Simulation summary

compound  symmetry  case  theory  remark  result
the gas-phase reaction Sr(OiPr)2 → Sr(OH)(OiPr) + propene  -  -  ωB97M-V//PBE0-D3(BJ)  not checked against measurements  one-step enthalpic barrier at 298 K 255.1 kJ/mol; single-step barrier height in Gibbs free energy at 298 K and 1 bar 255 kJ/mol; single-step barrier height in Gibbs free energy at 500 K and 1 bar 255 kJ/mol; single-step barrier height in Gibbs free energy at 700 K and 1 bar 256 kJ/mol
amorphous InGaZnO4  -  Zn atom (bonded to 5 O; 3.25 Å from the defect) at an O vacancy (charge 0; the missing O was bonded to 2 In, 1 Ga and 1 Zn; nearest metals In at 1.9 Å, Zn at 2.0 Å, Ga at 2.0 Å, In at 2.1 Å and Zn at 3.3 Å)  r2SCAN meta-GGA  not checked against measurements; a learned potential made the glass; with the core hole its sign may differ  initial-state Zn 1s binding energy relative to the average for zinc in the defect-free film 0.07 eV; Zn 1s binding energy shift in the initial-state approximation, relative to the same atom without the defect 0.06 eV
gas-phase dissociative ionization e⁻ + SnH2(tBu) → SnH2⁺ (as loosely held pieces) + tBu + 2 e⁻  -  -  r²SCAN-D4//ωB97X-D3(BJ)  not checked against measurements  thermochemical threshold E$_{th}$(0 K) 9.06 eV
(100) surface of antipolar orthorhombic (Pbca) Hf0.5Zr0.5O2  -  long axis a, with water at a chemical potential of -1.5 eV from a free molecule's energy at 0 K, lowest termination found  r²SCAN+rVV10  not checked against measurements  water coverage 7.5 H2O per nm²
dissociative electron ionisation of an isolated Ga(O)H molecule giving neutral GaH, O⁺ and 2 outgoing electrons  -  -  r²SCAN-D4//ωB97X-D3(BJ)  not checked against measurements  thermochemical threshold E$_{th}$(0 K) 18.25 eV
w-AlN  -  H$_{\mathrm{i}}$, defect charge of -1  HSE06 hybrid DFT  -  H–Al distance to the 3 nearest Al neighbors 1.76 Å; spring constant along the H–Al axis for each of the 3 nearest Al atoms 2.2 eV/Å²; H–N distance to the 3 nearest N neighbors 2.27 Å; spring constant along the H–N axis for each of the 3 nearest N atoms 3.0 eV/Å²; distance from H to each of its 4th through 6th closest N neighbors 2.27 Å; k$_{stretch}$(H–N) for the 4th–6th nearest N 3.7 eV/Å²
reaction in water of the HF$_{2}$⁻ anion with the silicon nitride model compound Si(OH)$_{2}$F-NHSiH$_{3}$ to break the Si–N bond  -  associative pathway, 3 additional explicit waters, etchant concentration 1 mol/L  ωB97M-V/C-PCM//B3LYP-D4  this method missed its lab check; the change with temperature is unreliable; ωB97M-V's Si-N barriers are far below those from measured etch rates  log10 of the pseudo-first-order Eyring rate constant per bond in s⁻¹ at 80 °C and 1 mol/L etchant 5.6
amorphous indium zinc oxide with an atomic In:Zn ratio of 5:1  -  O atom (bonded to 3 In and 1 Zn; 3.22 Å from the defect) at an O vacancy (charge +2; the missing O was bonded to 3 In and 1 Zn; nearest metals Zn at 2.5 Å, In at 2.6 Å, In at 2.7 Å, In at 2.7 Å and In at 3.0 Å)  r2SCAN meta-GGA  such values missed their lab check; a learned potential made the glass; the sign means little, as η is near 1  ¹⁷O quadrupole coupling constant (C_Q) -3.06 MHz; η$_{Q}$ 0.95
amorphous indium gallium zinc oxide with an atomic ratio of In:Ga:Zn = 3:2:1  -  Ga atom (bonded to 4 O; 3.21 Å from the defect) at interstitial H (charge -1; as H on metal; nearest metals Ga at 1.6 Å, In at 2.5 Å, In at 2.7 Å, Ga at 3.2 Å and Ga at 3.3 Å)  HSE06 on r²SCAN geometries  such values missed their lab check; a learned potential made the glass; usually not the lowest form at this charge; includes a lasting rearrangement of the glass  ⁷¹Ga C_Q -19.0 MHz
diamond cubic Si  -  O$_{\mathrm{Si}}$, charge +1, C2v symmetry, local vibrational mode: the 2nd highest of 2  r2SCAN meta-GGA  -  isotopic shift in harmonic frequency when the defect's ¹⁶O is replaced by ¹⁸O -4.3 cm-1
an N dangling bond (backed by three Al) with O in place of the N near the interface of Al2O3 on Al0.25Ga0.75N(0001)  -  1.3 Å into the Al0.25Ga0.75N from interface 2, the N face, (000-1), of Al0.25Ga0.75N against Al2O3  r2SCAN meta-GGA  one site in one model; shallow levels aren't counted  stable defect charge at E$_{F}$ − E$_{V}$ = 0, with E$_{V}$ that of Al$_{0.25}$Ga$_{0.75}$N 1 e; stable charge state for the Fermi level at the Al$_{0.25}$Ga$_{0.75}$N conduction band minimum 0.00 e
chlorine-passivated Ge(100)-2×1 surface with one chlorine atom on each dimer atom  -  etch step (*Ge)2(*GeCl)GeCl + H2O(g) + H2O(g) → (*Ge)2(*GeCl)Ge(OH) + HCl(g) + H2O(g) (H2O replacing Cl, with a second H2O as the proton's relay), 1.28 nm² surface cell  HSE06-D3(BJ)//r²SCAN+rVV10 with a ωB97M-V cluster correction  not checked against measurements  pre-reaction coadsorption energy of the two molecules (negative values indicate binding) -0.98 eV; reaction energy from separated reactants to separated products 0.57 eV; ΔE (separated reactants → adsorbed products) -0.10 eV; energy required to desorb both gaseous products 0.67 eV
freestanding (101)-oriented HfO$_{2}$ thin film 6 cation layers thick, cut from the ferroelectric orthorhombic Pca2_1 phase  -  polar along c, 1×2 lateral cell, O²⁻ excess on the positive face and equal deficit on the negative face, each 1 per 73 Å²  r²SCAN on r²SCAN+rVV10 geometries  not checked against measurements  surface energy γ (mean of both faces) 1.88 J m-2; energy above the bulk monoclinic (P21/c) polymorph 773.1 meV per cation; energy of the parent bulk crystal relative to the bulk monoclinic (P21/c) phase 61.7 meV per cation; energy change ΔE on adding charges to the faces of the bare film, per pair (negative if exothermic) -1.858 eV; vacuum level step across the film (positive-polarization side minus negative-polarization side) 0.27 eV
IrSi (iridium silicide)  Pnma  Si$_{\mathrm{i}}$  r²SCAN + transition-state theory with r²SCAN vibrations  this method missed its lab check on diffusion in compounds; the perfect crystal would probably distort at 0 K; the crystal distorts easily, so it may depend on the cell  lg D of the migrating defect in the [010] direction (b axis), D in cm² s⁻¹, 300 °C -8.6
gaseous Cu(iPr-amd)2  -  iPr-amd: N,N'-diisopropylacetamidinato  PBE0-D3(BJ)  -  electric dipole moment 0.62 D; HOMO level -5.36 eV; computed HOMO-LUMO energy gap 3.93 eV; zero-point vibrational energy (ZPVE) 1281.8 kJ/mol; entropy at 298 K and standard pressure 750 J/(mol K); harmonic ν̃ of the most intense IR band 1596 cm-1
Cl–H bond scission in adsorbed HCl on Mo(110) with a Cl precoverage of 5.3 × 10^14 cm⁻²  -  surface cell area 1.12 nm²  harmonic transition-state theory on RPBE//rev-vdW-DF2  any barrier to entering the layer is left out; the saddle is mainly another motion than the bond's breaking  log10 γ (reaction probability per gas-phase collision with the surface, no blocking by the layer, 300 °C) -6.0
gaseous CoClBr  -  name: bromochlorocobalt  ωB97X-D3(BJ)  -  q$_{Hirshfeld}$(Co) 0.41 e; q$_{Hirshfeld}$(Cl) -0.22 e; q$_{Hirshfeld}$(Br) -0.19 e; Hirshfeld N$_{α}$ − N$_{β}$ for the Co atom 2.68; Hirshfeld N$_{α}$ − N$_{β}$ for the Cl atom 0.16; Hirshfeld N$_{α}$ − N$_{β}$ for the Br atom 0.16
ZrO$_{2}$ in the polar orthorhombic Pca2_1 structure with Nb replacing 12.5% of the cations and 3.12% of the cation sites left empty for charge compensation  -  fully relaxed, one Zr$_{27}$Nb$_{4}$O$_{64}$ SQS, uniform switching through the tetragonal P4_2/nmc structure  r²SCAN+rVV10  this method missed its lab check; the tetragonal structure is distorted; real films switch at far lower fields  E$_{c}$ (intrinsic, max. path slope, forward) 8.7 MV/cm; E$_{c}$ (intrinsic, max. path slope, backward) 10.1 MV/cm
B3 AlSb  -  Cu$_{\mathrm{Al}}$, N$_{defect}$ = 1e20 cm^-3, charge state -2, free-carrier scattering omitted  PBEsol (partly with r²SCAN force constants) + T-matrix and Boltzmann transport  the same calculation in r2SCAN missed its lab check on dopants that give free carriers  lattice thermal conductivity κ$_{L}$ at 300 K in the mass-only approximation for defect scattering 36.1 W m⁻¹ K⁻¹
lone He atom on a substrate-free monolayer of hexagonal BN with one vacant N site  -  the relaxed defect's two sides differ, and one is called the upper  rev-vdW-DF2 on r²SCAN+rVV10 geometries  r2SCAN+rVV10 missed its lab check on the few such cases measured  adsorption energy (in its physisorption well on the upper side, negative if bound) -0.024 eV
gas-phase dissociation AlMe2(Me-amd) → AlMe2 + Me-amd  -  Me-amd: N,N'-dimethylacetamidinato  ωB97M-V//ωB97X-D3(BJ)  not checked against measurements  bond dissociation energy at 0 K 5.21 eV
gaseous [Y(OiPr)3]2  -  -  PBE0-D3(BJ)  -  shortest Y-O bond in the coordination sphere of the central atom 2.029 Å; longest Y-O bond length, centre to ligand 2.249 Å; IAO net atomic charge on the central yttrium atom 1.34 e; QTAIM charge on the central Y 2.24 e; interatomic distance between the two central atoms 3.507 Å
interstitial Ag in amorphous Cu$_{50}$Zr$_{50}$  -  seeded in the largest open-volume sites and relaxed, site-averaged  RPBE on r²SCAN geometries  the same calculation in r2SCAN missed its lab check; a learned potential made the glass; other atoms move most in some hops; single hops understate the barrier to diffusion  activation energy of the lowest-barrier elementary jump 0.89 eV
SiC  F$\bar{4}$3m  Sc_Si at the (111) extrinsic stacking fault, defect charge of -1  PBEsol on r²SCAN geometries  not checked against measurements  dopant segregation energy at the site closest to the fault plane, taken from the side of the polar fault with the lower dopant energy, negative values meaning segregation is favored -0.125 eV